Simulation summary

We ran r2SCAN+rVV10 on one Cs atom on free-standing monolayer h-BN with a six-atom hole (one ring) whose 6 rim atoms each carry one H (where it lands) (remark: this method missed its lab check) and found that its d_⊥ from the sheet mid-plane is 3.22 Å. When one Hf atom on unsupported monolayer h-BN with a hole formed by removing one N and its three neighbours, its 6 rim atoms each bonded to one H (at the transition state for passing through) is calculated with r2SCAN+rVV10, the d_⊥ from the sheet mid-plane is 0.22 Å, the Bader partial charge of hafnium is 0.75 e, the Hirshfeld magnetic moment of Hf is 1.31 Bohr magnetons, the net magnetic moment (spin) is 2 Bohr magnetons, the shortest Hf-H distance is 1.99 Å and the shortest Hf-N distance is 2.26 Å.